Computed values

Formula, Case, Functional, Shortest Mg-Mg distance within the cluster [Å], Shortest distance to a surface Ta atom [Å], Net Bader charge on the cluster [e], Net Hirshfeld spin moment on the cluster [μB], Adhesion energy against the free cluster frozen in this shape (positive if bound) [eV]
Mg4 cluster adsorbed on the bare theta-TaN(0001) surface with Ta termination, most stable isomer lying flat on the surface, GGA-PBEsol, 3.08, 2.83, 3.36, 0.0, 8.35